Crystal	Case	Method	Remark	Ea (relative to the adsorbed state) [eV]	Transition-state energy relative to the separated reactants [eV]	Activation energy for the back reaction [eV]	Overall energy barrier (largest rise from any state to a later one) [eV]
Si(001)-(2×1) with all other surface sites capped by H	reaction SiH4(g) → SiH3* + H* (dissociative adsorption) at the two atoms of one dimer (bare Si and bare Si), surface cell area 2.36 nm²	HSE06-D3(BJ)//r2SCAN+rVV10	r2SCAN+rVV10 missed its lab check on barriers	0.21	-0.20	2.24	0.21